First-principles data

Formula; Symmetry; System; Theory; Remark; Substitution energy E_sub [eV]
SbBr3; No. 12; Te incorporated on the Br sublattice (Te_Br) (site 2 of 2), 1 out of 24; MACE-MPA-0 (machine-learned potential); doubtful: it includes the strain energy of another functional's geometry; 1.42
AlN; Fm-3m; Pb substituting for Al, 1 in 27; MACE-MPA-0 (machine-learned potential); -; 8.63
Si4C3Ge; No. 215; Ga incorporated on the Si sublattice (Ga_Si), 1 out of 32; PET-MAD-S 1.6 (machine-learned potential); -; 0.50
Ti2Pt2SiGe; P-4m2; Ir substituting for Pt, 1 in 8; PET-OMat-S (machine-learned potential); -; 0.25
CrNaSe2; No. 166; Cd incorporated on the Na sublattice (Cd_Na), 1 out of 7; r²SCAN; -; 1.91
CuBe2; No. 227; Zn incorporated on the Cu sublattice (Zn_Cu), 1 out of 8; SevenNet-l3i5 (machine-learned potential); -; 0.42
delta′-Ti2N; -; C incorporated on the N sublattice (C_N), 1 out of 10; PET-OMat-S (machine-learned potential); -; 2.02
ZnNaH3; No. 221; Cd incorporated on the Na sublattice (Cd_Na), 1 out of 8; GGA-PBEsol; -; 2.72
vaesite (NiS2); -; P incorporated on the S sublattice (P_S), 1 out of 16; r²SCAN; doubtful: it includes the strain energy of another functional's geometry; -0.18
BiSb3Te6; -; Br incorporated on the Te sublattice (Br_Te) (site 1 of 6) in a sheet, 1 out of 12; PET-OMat-S (machine-learned potential); -; -0.37
MgGaAlO4; Imma; Bi substituting for Mg, 1 in 4; GGA-PBEsol; doubtful: it includes the strain energy of another functional's geometry; 7.11
CuPt-ordered In0.5Al0.5P; -; Mg incorporated on the In sublattice (Mg_In), 1 out of 7; AM05; doubtful: it includes the strain energy of another functional's geometry; 0.35